First-principles data

Crystal & Symmetry & System & Theory & Density of states within about 0.4 eV of the Fermi level [states/eV per atom] \\
\hline
Zr2Ti2Ru3N7 & R3m & -1.5% biaxial strain in the (0001) plane & OFR2 & 0.370 \\